* trigonal Ba2 Mg12 Si7 (space group P-3): r2SCAN energy separation between the two highest valence bands 0.04 eV
* tetragonal Co2 Ga2 Mn2 Ni1 Pt1 (space group P-4m2): r2SCAN incompressibility 179 GPa
* trigonal Ba1 Cl6 Na1 Tb1 (space group P-31c): HSE06 (remark: 4f levels left out) calculated minimum vertical gap between the valence and conduction bands 6.76 eV
* Ti2RhPd (space group I4/mmm): r2SCAN hyperbolic bandwidth 0.00 eV, interband ε2 averaged over 800–2500 nm 41